Simulation summary

gaseous CH2=C=O, name: ketene; binary-encounter-Bethe (BEB) theory on G0W0 levels//ωB97X-D3(BJ) (remark: this method missed its lab check); peak electron-impact total ionization cross section (TICS): 5.69 Å²
tetragonal NbP (niobium phosphide) in I4₁md, #109, substrate-free layer, 1.09 nm thick, parallel to the (112) plane, 10 atomic layers, unlike faces with the top one Nb-terminated, with 3.4 N atoms/nm² adsorbed in an ordered layer on the top face; RPBE on rescaled r2SCAN geometries (remark: this method missed its lab check on elements' work functions); (Φ_top + Φ_bottom)/2: 4.35 eV
wurtzite AlN in P63mc, B on Al's site next to Be on Al's site, charge 0, spin 1/2, about C1 symmetry, nucleus: N with 4 Al at 1.87 to 1.90 Å, 2.93 Å from the atom with the most spin; r2SCAN on HSE06 geometries; ¹⁴N nuclear quadrupole coupling constant: -0.11 MHz; Voronoi spin population of the atom: 0.026 electrons
Ia-3 In₂O₃ with 4.8×10²⁰ Y atoms/cm³ occupying 1.56% of the In positions, periodic array of neutral dopants, site beside 6 O, at the undoped r2SCAN lattice, site symmetry 2, no spin-orbit coupling; TASK on r2SCAN geometries (remark: not checked against measurements; another form is close in energy, and other methods may prefer it); rms electron–defect scattering matrix element of the dopant multiplied by supercell volume Ω, for q = 0.54 Å⁻¹ at 0.99 eV from the conduction band edge: 65 eV Å³
cubic Si (silicon) in Fd3̄m, #227, Hf_Si at the 30° Shockley partial, Burgers vector 1/6⟨112⟩, line along ⟨110⟩, glide plane (111), core structure: glide set, with its core atoms paired along the line, one defect per 15.4 Å of line; HSE06 on r2SCAN geometries (remark: the same calculation in r2SCAN missed its lab check); defect–dislocation interaction energy, attraction counted as positive, Fermi energy 0.16 eV above the valence band edge: 1.09 eV; defect–dislocation interaction energy, attraction counted as positive, Fermi energy 1.11 eV above the valence band edge: 1.09 eV
β-Si3N4(10-10) with 4.5 NH2 and 4.5 NH per nm², band of the rock of NH2 bonded to Si (2 modes per cell) at the reacting site before the step N-H* + SiMe3(NMe2) → N-SiMe3* + HNMe2, 1.3 nm² cell; r2SCAN+rVV10 (remark: such values missed their lab check in r2SCAN+rVV10); harmonic vibrational frequency (intensity-weighted average): 933 cm^-1; harmonic vibrational frequency upon H-to-D isotopic substitution: 733 cm^-1
SiH₃/TaSi₂(101̄2) (Si-terminated, Si precoverage 11.8 nm⁻²), 1.53 nm² cell; rev-vdW-DF2; minimum Si(ads)-Si(surf) bond distance: 2.34 angstrom; silicon–hydrogen bond length in the adsorbate: 1.49 angstrom
H-occupied O vacancy in amorphous In-W oxide with In:W = 5:1, mean over sites; r2SCAN + transition-state theory (remark: a learned potential made the glass; not checked against measurements; in r2SCAN it would probably ionise first at some sites); log10 k_hop(100 °C) in s⁻¹, minimum-Ea transfer of H from a metal cation to a lattice oxygen giving OH, charge state +1: -1.2; log10 k_hop(250 °C) in s⁻¹, minimum-Ea transfer of H from a metal cation to a lattice oxygen giving OH, charge state +1: 2.9; log10 k_hop(400 °C) in s⁻¹, minimum-Ea transfer of H from a metal cation to a lattice oxygen giving OH, charge state +1: 5.2